Calculations on Cu2MgSnTe4 (I-4) with r2SCAN yield a r2SCAN electronic dielectric constant of 13.50.